Calculated properties

Within GGA-PBE, AuCs5Sb2 (R-3m) is found to have a formation energy of -0.46 eV atom⁻¹. Within MACE-MPA-0 (machine-learned potential), ordered CdSe0.25Te0.75 (P4/mmm) is found to have a formation energy of -0.34 eV atom⁻¹.